Computed values

When Sn$_2$SrN$_2$ in R$\bar{3}$m, No. 166 is calculated with LDA (remark: doubtful: it relaxed to a cell whose proportions differ from the given one's by over 8%), the calculated minimum direct band gap is 0.274 eV.

We ran HISS on ZnGaScO$_4$ in R3m, No. 160 (+1.5% biaxial strain in the (0001) plane) and found that its calculated minimum direct band gap is 5.170 eV.